First-principles data

InGaZnO4 (P2/m), complex of W on the In site and Sn on the In site, cation-ordered, two In sites, one 6-fold O-coordinated at a mean 2.19 Å, the other 6-fold O-coordinated at a mean 2.19 Å, total moment 1 μB (charge +3) and 2 μB (charge +2), metastable at charge +3 | r2SCAN + one-dimensional multiphonon theory with HSE06 coupling (remark: the pair isn't bound at some charges; the repulsion is overstated; such values missed their lab check badly, and real capture can be far faster) | direct multiphonon hole capture cross-section at 300 K, charge state +2: 7.8e-24 cm²
hexagonal La2O3 (P-3m1), Sn on the La site, net magnetization 0 μB (q = -1), 1 μB (q = -2), metastable geometry for q = -1 | HSE06 + one-dimensional multiphonon theory (remark: one charge is never the lowest (negative U); one vibration describes it poorly; from an extrapolated curve; such values missed their lab check badly, and real capture can be far faster) | direct MPE electron capture cross section at 300 K (initial charge -1): 5.3e-20 cm² | direct MPE electron capture cross section at 450 K (initial charge -1): 3.1e-18 cm² | electron capture coefficient Cn at 300 K by direct multiphonon capture, initial charge state -1: 6e-13 cm³/s | Ea of the electron capture cross section around 300 K, defect initially in charge state -1: 0.31 eV
ZrSiO4 (I41/amd), F on O's site, net spin 0 μB at charge +1 and 1 μB at charge 0 | HSE06 + one-dimensional multiphonon theory (remark: one charge is never the lowest (negative U); from an extrapolated curve; near or past the s-wave limit, so it only shows fast capture; such values missed their lab check badly, and real capture can be far faster) | direct MPE electron capture cross section at 300 K (initial charge +1): 2.7e-13 cm² | direct MPE electron capture cross section at 150 K (initial charge +1): 5.8e-13 cm² | direct MPE electron capture cross section at 450 K (initial charge +1): 1.6e-13 cm² | electron capture coefficient Cn at 300 K by direct multiphonon capture, initial charge state +1: 1.5e-06 cm³/s | Ea of the electron capture cross section around 300 K, defect initially in charge state +1: -0.03 eV
tetragonal GeO2, N on the O site, total spin moment of 1 μB in the 0 charge state and 0 μB in the -1 charge state | HSE06 + one-dimensional multiphonon theory (remark: other routes probably dominate; depends on where the coupling is taken; such values missed their lab check badly, and real capture can be far faster) | direct MPE electron capture cross section at 300 K (initial charge 0): 6.7e-18 cm² | direct MPE electron capture cross section at 150 K (initial charge 0): 8.7e-18 cm² | direct MPE electron capture cross section at 450 K (initial charge 0): 5.9e-18 cm² | electron capture coefficient Cn at 300 K by direct multiphonon capture, initial charge state 0: 1.5e-10 cm³/s | Ea of the electron capture cross section around 300 K, defect initially in charge state 0: -0.01 eV
monoclinic HfO2 (P2_1/c), complex of interstitial H and Ba on the Hf site, total spin moment of 1 μB in the -2 charge state and 0 μB in the -3 charge state | DD-r2SCAN + one-dimensional multiphonon theory with HSE06 coupling (remark: one charge is never the lowest (negative U); from an extrapolated curve; such values missed their lab check badly, and real capture can be far faster) | direct MPE electron capture cross section at 300 K (initial charge -2): 1.7e-21 cm²
alpha-quartz SiO2 (P3_221), complex of interstitial O and Zr on the Si site, net magnetization 1 μB (q = -1), 0 μB (q = -2), metastable geometry for q = -1 | HISS + one-dimensional multiphonon theory with HSE06 coupling (remark: the repulsion is overstated; depends on where the coupling is taken; such values missed their lab check badly, and real capture can be far faster) | direct MPE electron capture cross section at 300 K (initial charge -1): 5.4e-24 cm²
4H-SiC, complex of interstitial F and a missing Si atom, Si(k) site, total magnetization 1 μ_B (q = -2) and 0 μ_B (q = -3) | HSE06 + one-dimensional multiphonon theory (remark: such values missed their lab check badly, and real capture can be far faster) | direct MPE electron capture cross section at 300 K (initial charge -2): 2e-19 cm² | direct MPE electron capture cross section at 150 K (initial charge -2): 1.8e-20 cm² | direct MPE electron capture cross section at 450 K (initial charge -2): 5.7e-19 cm² | electron capture coefficient Cn at 300 K by direct multiphonon capture, initial charge state -2: 3.9e-12 cm³/s | Ea of the electron capture cross section around 300 K, defect initially in charge state -2: 0.08 eV
zinc-blende SiGe, complex of interstitial O and a missing Ge atom, ordered-alloy cell, N↑ − N↓ equivalent to 1 μB with defect charge -1 and 0 μB with defect charge -2 | DD-r2SCAN + one-dimensional multiphonon theory with HSE06 coupling (remark: the same atoms are lower as another defect; such values missed their lab check badly, and real capture can be far faster) | direct MPE electron capture cross section at 300 K (initial charge -1): 1.5e-16 cm²
wurtzite AlN (P6_3mc), C on the Al site, total spin moment of 1 μB in the 0 charge state and 0 μB in the -1 charge state | DD-r2SCAN + one-dimensional multiphonon theory with HSE06 coupling (remark: such values missed their lab check badly, and real capture can be far faster) | direct MPE electron capture cross section at 300 K (initial charge 0): 4.1e-15 cm²
hafnon (HfSiO4), Mn on the Hf site, total spin moment of 4 μB in the +1 charge state and 3 μB in the 0 charge state | HISS + one-dimensional multiphonon theory with HSE06 coupling (remark: the spin is unsure; other routes probably dominate; such values missed their lab check badly, and real capture can be far faster) | direct multiphonon hole capture cross-section at 300 K, charge state 0: 7.1e-17 cm²
monoclinic Ga2O3, complex of interstitial H and a missing Ga atom, Ga sublattice position coordinated by 4 O atoms, mean separation 1.84 Å, total spin magnetization 2 μB (charge state 0), 1 μB (charge state -1), metastable state of the 0 defect | DD-r2SCAN + one-dimensional multiphonon theory with HSE06 coupling (remark: one charge is never the lowest (negative U); the spin is unsure; the carrier changes its orbital on the way; the host also self-traps holes; from an extrapolated curve; near or past the s-wave limit, so it only shows fast capture; such values missed their lab check badly, and real capture can be far faster) | direct multiphonon hole capture cross-section at 300 K, charge state -1: 1.9e-14 cm²
rhombohedral LaAlO3 (R-3c), vacancy of Al, net spin 3 μB at charge +2 and 2 μB at charge +1 | r2SCAN + one-dimensional multiphonon theory with HSE06 coupling (remark: the same atoms are lower as another defect; the spin is unsure; from an extrapolated curve; such values missed their lab check badly, and real capture can be far faster) | direct multiphonon hole capture cross-section at 300 K, charge state +1: 7.4e-19 cm²
beta-Si3N4, complex of a missing N atom and Hf on the Si site, N site type: 3 × Si at mean 1.73 Å, spin polarization 0 μB at q = +1 and 1 μB at q = 0 | r2SCAN + one-dimensional multiphonon theory with HSE06 coupling (remark: other routes probably dominate; such values missed their lab check badly, and real capture can be far faster) | direct multiphonon hole capture cross-section at 300 K, charge state 0: 8.4e-19 cm²
corundum (Al2O3), C on the Al site, total spin moment of 1 μB in the 0 charge state and 0 μB in the -1 charge state | HSE06 + one-dimensional multiphonon theory (remark: it has rearranged away from the named sites; other routes probably dominate; such values missed their lab check badly, and real capture can be far faster) | direct multiphonon hole capture cross-section at 300 K, charge state -1: 1.6e-20 cm² | direct multiphonon hole capture cross-section at 150 K, charge state -1: 1.7e-20 cm² | direct multiphonon hole capture cross-section at 450 K, charge state -1: 3e-20 cm² | Cp (300 K, direct multiphonon capture, defect charge q = -1 before capture): 1.3e-13 cm³/s | thermal activation energy of σp near 300 K, hole capture by the defect in charge state -1: 0.02 eV
diamond-cubic Ge (Fd-3m), complex of N on a lattice site and C on a lattice site, total spin moment of 1 μB in the 0 charge state and 0 μB in the -1 charge state | HISS + one-dimensional multiphonon theory with HSE06 coupling (remark: from an extrapolated curve; other routes probably dominate; such values missed their lab check badly, and real capture can be far faster) | direct multiphonon hole capture cross-section at 300 K, charge state -1: 1e-17 cm²
hexagonal GaN, complex of a missing N atom and Fe on the Ga site, total spin moment of 5 μB in the +1 charge state and 4 μB in the 0 charge state | HISS + one-dimensional multiphonon theory with HSE06 coupling (remark: other routes probably dominate; such values missed their lab check badly, and real capture can be far faster) | direct multiphonon hole capture cross-section at 300 K, charge state 0: 8.3e-22 cm²
CuAu-type InGaAs2, As-on-Ga antisite defect, total spin moment of 1 μB in the +1 charge state and 0 μB in the 0 charge state | HSE06 + one-dimensional multiphonon theory (remark: such values missed their lab check badly, and real capture can be far faster) | direct MPE electron capture cross section at 300 K (initial charge +1): 5e-14 cm² | direct MPE electron capture cross section at 150 K (initial charge +1): 1e-13 cm² | direct MPE electron capture cross section at 450 K (initial charge +1): 3.2e-14 cm² | electron capture coefficient Cn at 300 K by direct multiphonon capture, initial charge state +1: 3e-06 cm³/s | Ea of the electron capture cross section around 300 K, defect initially in charge state +1: -0.03 eV
anatase (TiO2), vanadium on the Ti site, total spin moment of 1 μB in the +2 charge state and 0 μB in the +1 charge state | DD-r2SCAN + one-dimensional multiphonon theory with HSE06 coupling (remark: the same atoms are lower as another defect; other routes probably dominate; such values missed their lab check badly, and real capture can be far faster) | direct MPE electron capture cross section at 300 K (initial charge +2): 1.7e-19 cm²
HfZrO4 (Pc), Rh on the Hf site, total spin moment of 0 μB in the -1 charge state and 1 μB in the -2 charge state | r2SCAN + one-dimensional multiphonon theory with HSE06 coupling (remark: the host also self-traps holes; other routes probably dominate; such values missed their lab check badly, and real capture can be far faster) | direct multiphonon hole capture cross-section at 300 K, charge state -2: 8.4e-20 cm²
cubic diamond (C), complex of interstitial H and S on a lattice site, total spin moment of 1 μB in the 0 charge state and 0 μB in the -1 charge state | DD-r2SCAN + one-dimensional multiphonon theory with HSE06 coupling (remark: such values missed their lab check badly, and real capture can be far faster) | direct MPE electron capture cross section at 300 K (initial charge 0): 3.2e-15 cm²
cubic Y2O3 (Ia-3), Si on Y's site, on the Y site with 6 O neighbours at a mean 2.28 Å, net spin 0 μB at charge -1 and 1 μB at charge -2, in a metastable form at charge -2 | r2SCAN + one-dimensional multiphonon theory with HSE06 coupling (remark: it has rearranged away from the named sites; one charge would lose its carrier to a band; such values missed their lab check badly, and real capture can be far faster) | direct MPE electron capture cross section at 300 K (initial charge -1): 2e-21 cm²
cubic In2O3, complex of interstitial H and N on the O site, net magnetization 1 μB (q = +3), 0 μB (q = +2), metastable geometry for q = +3 | r2SCAN + one-dimensional multiphonon theory with HSE06 coupling (remark: it has rearranged away from the named sites; one charge is never the lowest (negative U); the pair isn't bound at some charges; one vibration describes it poorly; one charge would lose its carrier to a band; from an extrapolated curve; other routes probably dominate; depends on where the coupling is taken; such values missed their lab check badly, and real capture can be far faster) | direct MPE electron capture cross section at 300 K (initial charge +3): 4.8e-16 cm²
diamond cubic Si (Fd-3m), Au on Si's site next to interstitial Mn, net spin 3 μB at charge +1 and 4 μB at charge 0 | HSE06 + one-dimensional multiphonon theory (remark: may be a broken-symmetry spin state; from an extrapolated curve; other routes probably dominate; such values missed their lab check badly, and real capture can be far faster) | direct multiphonon hole capture cross-section at 300 K, charge state 0: 8.5e-19 cm² | direct multiphonon hole capture cross-section at 150 K, charge state 0: 1.6e-20 cm² | direct multiphonon hole capture cross-section at 450 K, charge state 0: 9.3e-18 cm² | Cp (300 K, direct multiphonon capture, defect charge q = 0 before capture): 1.3e-11 cm³/s | thermal activation energy of σp near 300 K, hole capture by the defect in charge state 0: 0.16 eV
ZB GaAs, interstitial W, total spin moment of 2 μB in the +2 charge state and 1 μB in the +1 charge state | r2SCAN + one-dimensional multiphonon theory with HSE06 coupling (remark: from an extrapolated curve; other routes probably dominate; such values missed their lab check badly, and real capture can be far faster) | direct MPE electron capture cross section at 300 K (initial charge +2): 7.5e-22 cm²